Relaxed structures from a DFT study of Ca on Al's site next to Hf on Al's site in Al2O3 (R-3c)

They can include metastable forms, forms that only their symmetry keeps from distorting, and reference structures, such as a clean host or a free molecule. Many lattices were held, and may come from another functional. Learned potentials proposed many of the starting structures, and made any amorphous part.

A supercell with the defect (74 Al, 1 Ca, 1 Hf and 114 O atoms, charge -1, net moment 1 μB), relaxed in HSE06:
190
Lattice="4.7596 10.9917 -4.3321 7.1393 -9.6178 -4.3321 -11.8989 -1.374 -4.3321" pbc="T T T"
Al 0.036 0.004 -11.084
Al 0.04 -2.777 -10.615
Al -2.373 1.42 -10.615
Al 2.409 1.382 -10.59
O -0.913 -4.162 -9.793
O -3.202 -3.061 -9.778
O 1.677 -2.871 -9.758
O 4.043 -1.256 -9.751
O -0.506 -1.245 -9.778
O 6.23 0 -9.751
O -3.426 0.181 -9.778
O -0.697 1.289 -9.793
O -3.11 2.885 -9.758
O -0.927 4.125 -9.752
O -3.11 -5.463 -9.738
O 1.528 0.036 -9.738
O 4.052 1.267 -9.749
O 1.659 2.85 -9.744
O -3.127 5.381 -9.749
Al -4.77 -5.51 -8.906
Al 0.015 -5.501 -8.909
Hf -2.378 -1.375 -8.929
Al 2.399 -1.378 -8.906
Al 7.144 -1.383 -8.915
Al 4.766 2.749 -8.901
Al -4.764 2.764 -8.906
Al -0.001 2.762 -8.909
Al -2.412 6.861 -8.906
Al -4.758 -8.252 -8.427
Al -2.379 -4.225 -8.425
Al 2.393 -4.126 -8.429
Al 4.767 0.003 -8.426
Al 9.521 -0.001 -8.397
Al -4.847 0.051 -8.424
Al 0.091 0.051 -8.425
Al -2.381 4.133 -8.429
Al 2.38 4.108 -8.42
Al -4.753 8.251 -8.43
O -3.823 -9.62 -7.592
O -1.65 -8.362 -7.575
O -6.415 -8.347 -7.593
O -4.039 -6.781 -7.574
O 0.732 -6.765 -7.578
O -1.448 -5.553 -7.578
O -6.228 -5.511 -7.598
O 3.309 -5.487 -7.575
O -4.05 -4.274 -7.584
O 0.759 -4.266 -7.584
O 5.495 -4.237 -7.585
O -1.528 -2.837 -7.638
O 7.86 -2.652 -7.613
O -6.452 -2.646 -7.583
O 3.129 -2.64 -7.599
O -4.07 -1.381 -7.638
O 0.968 -1.373 -7.584
O 5.678 -1.385 -7.593
O 10.448 -1.381 -7.573
O -6.462 -0.091 -7.578
O 3.134 -0.109 -7.573
O 7.862 -0.113 -7.573
O -1.537 0.093 -7.638
O -4.053 1.523 -7.584
O 0.775 1.52 -7.578
O 5.485 1.497 -7.592
O 10.253 1.492 -7.573
O 3.309 2.75 -7.575
O -6.23 2.766 -7.574
O -1.443 2.789 -7.583
O 8.054 2.763 -7.613
O -4.036 4.027 -7.598
O 0.735 4.014 -7.578
O 5.483 4.019 -7.581
O -6.398 5.608 -7.593
O -1.66 5.607 -7.575
O 3.104 5.6 -7.576
O -3.836 6.875 -7.585
O -6.391 8.132 -7.613
O -1.656 8.128 -7.574
O -4.017 9.73 -7.581
O 0.909 6.844 -7.527
Al 9.508 -2.78 -6.752
Al 7.12 1.4 -6.751
Al -7.145 -6.858 -6.742
Al -2.391 -6.889 -6.726
Al 2.376 -6.856 -6.729
Al -4.811 -2.779 -6.73
Al 0.054 -2.779 -6.73
Al 4.754 -2.761 -6.742
Al -7.148 1.394 -6.726
Al -2.378 1.434 -6.73
Al 2.404 1.372 -6.726
Al -4.744 5.495 -6.742
Al -0.009 5.484 -6.728
Al 4.756 5.501 -6.739
Al -2.37 9.618 -6.739
Al 2.387 -9.604 -6.254
Al -4.767 -5.496 -6.254
Al -0.004 -5.508 -6.256
Al 4.765 -5.504 -6.261
Al -7.145 -1.364 -6.255
Al 2.385 -1.382 -6.254
Al 7.097 -1.394 -6.282
Al -9.524 2.719 -6.257
Al 0.014 2.748 -6.255
Al -4.754 2.754 -6.254
Al 4.74 2.767 -6.257
Al -2.374 6.876 -6.261
Al 2.366 6.867 -6.255
Al 7.133 6.87 -6.261
Ca -2.379 -1.375 -6.098
O 6.374 0.123 -5.461
O 4.034 -9.734 -5.411
O 1.646 -8.131 -5.405
O 6.407 -8.143 -5.42
O -0.92 -6.881 -5.407
O 3.841 -6.862 -5.414
O -3.112 -5.652 -5.408
O 1.651 -5.622 -5.41
O 6.412 -5.622 -5.419
O -5.587 -4.055 -5.435
O -0.717 -4.031 -5.396
O 4.044 -4.027 -5.417
O -3.475 -2.993 -5.362
O 1.547 -2.813 -5.435
O 6.197 -2.765 -5.425
O -8.072 -2.74 -5.41
O -10.242 -1.482 -5.405
O -5.51 -1.485 -5.396
O -0.429 -1.515 -5.363
O 4.031 -1.494 -5.42
O -7.877 0.115 -5.407
O 1.692 0.129 -5.408
O -3.232 0.384 -5.362
O -10.445 1.354 -5.417
O -5.716 1.399 -5.408
O -0.908 1.392 -5.395
O 3.843 1.384 -5.412
O -7.878 2.634 -5.412
O 1.661 2.642 -5.407
O -3.095 2.744 -5.435
O 6.346 2.676 -5.405
O -5.48 4.236 -5.42
O -0.714 4.238 -5.411
O 4.017 4.247 -5.417
O -3.293 5.513 -5.417
O 1.461 5.489 -5.405
O 6.207 5.501 -5.419
O -0.736 6.755 -5.414
O 4.026 6.767 -5.42
O 6.418 8.349 -5.414
O 1.656 8.358 -5.411
O 3.834 9.618 -5.412
Al 4.752 -8.243 -4.583
Al -2.386 -4.169 -4.56
Al 2.405 -4.148 -4.574
Al -9.519 -0.006 -4.569
Al -4.795 0.03 -4.56
Al 0.046 0.015 -4.56
Al 4.75 -0.01 -4.577
Al 2.377 4.124 -4.569
Al -2.369 4.154 -4.574
Al 4.766 8.25 -4.584
Al 2.372 -6.87 -4.098
Al -4.775 -2.789 -4.083
Al 4.752 -2.757 -4.097
Al 0.045 -2.744 -4.083
Al -7.149 1.381 -4.088
Al -2.405 1.408 -4.083
Al 2.394 1.379 -4.088
Al 0.005 5.487 -4.098
Al 4.755 5.499 -4.095
O 3.105 -5.388 -3.253
O -1.655 -2.854 -3.271
O -4.022 -1.261 -3.27
O -1.459 -0.008 -3.27
O 3.102 5.373 -3.26
O 0.929 -4.126 -3.242
O 3.115 -2.869 -3.242
O 0.759 -1.263 -3.195
O -6.219 0.008 -3.244
O 3.297 0.001 -3.246
O -4.044 1.287 -3.195
O 0.739 1.261 -3.244
O -1.649 2.866 -3.242
O 3.105 2.862 -3.243
O 0.919 4.11 -3.249
Al -2.378 -1.375 -2.405
Al 2.396 -1.378 -2.396
Al -0.002 2.74 -2.406
Al 0.011 -0.013 -1.922
